Crystal  Case  Theory  Volume per cation site [Å³]  Average biaxial film stress σ_f (compressive negative) [GPa]
antipolar Pbca-Hf0.5Zr0.5O2 with 6.25% of the host cations replaced by barium and 3.12% of the oxygen sites left vacant to compensate  polar-phase (001) in-plane lattice, ε_∥ = -2%, this phase in its lowest-energy epitaxial orientation, single quasirandom Hf15Zr15Ba2O62 supercell  r²SCAN+rVV10  33.91  0.0